We ran PBEsol on ordered In0.75Al0.25P0.5Sb0.5 in No. 160 (uniaxial strain ∥ [11-20]: -1%) and found that its average volume per atom is 28.4 Å³ per atom.